Computed values

When CsPt2Se3 (No. 166) is calculated with r2SCAN meta-GGA, the formation energy from the elements is -0.79 eV atom⁻¹.
We ran HSE06 hybrid DFT on Cs3SO4Br (No. 215) and found that its formation energy from the elements is -1.78 eV atom⁻¹.
When Ra2LaOsO6 (No. 225) is calculated with r2SCAN meta-GGA (remark: not the ground state), the formation energy from the elements is -2.63 eV atom⁻¹.
We ran r2SCAN meta-GGA on Zr2Si3C4Ge (No. 119) and found that its formation energy from the elements is 0.03 eV atom⁻¹.
We ran PET-OMAD-S (machine-learned potential) on Ta2W3C2N3 (No. 156) and found that its formation energy from the elements is -0.61 eV atom⁻¹.
When Pb3Sn2Se4Te (No. 160) is calculated with DFT-LDA (remark: doubtful: it includes the strain energy of another functional's geometry), the formation energy from the elements is -0.43 eV atom⁻¹.
When Sb2S2Te (No. 160) is calculated with DFT-LDA (remark: doubtful: it includes the strain energy of another functional's geometry), the formation energy from the elements is -0.25 eV atom⁻¹.
We ran r²SCAN+rVV10 on Heusler FeCo2Sn and found that its formation energy from the elements is -0.10 eV atom⁻¹.
We ran PET-OMat-S (machine-learned potential) on MgTiPtIr (No. 216) and found that its formation energy from the elements is -0.77 eV atom⁻¹.
When FePt5 (Cmmm) is calculated with SOGGA11, the formation energy from the elements is -0.19 eV atom⁻¹.
We ran HSE06 hybrid DFT on In3AlN3As (No. 8) and found that its formation energy from the elements is -0.16 eV atom⁻¹.
When MoRu5Si4 (No. 123) is calculated with BEEF-vdW, the formation energy from the elements is -0.52 eV atom⁻¹.
We ran HSE06 hybrid DFT on NiRh2 (Immm) (remark: doubtful: it includes the strain energy of another functional's geometry) and found that its formation energy from the elements is 0.11 eV atom⁻¹.
When WAlO4 (P21/c) is calculated with DFT (PBEsol), the formation energy from the elements is -2.46 eV atom⁻¹.
We ran DFT-LDA on LaFeMnSi2 (No. 119) (remark: doubtful: it includes the strain energy of another functional's geometry) and found that its formation energy from the elements is -0.49 eV atom⁻¹.
We ran HSE06 hybrid DFT on Cu2MnZrSe4 (Fmm2) and found that its formation energy from the elements is -0.86 eV atom⁻¹.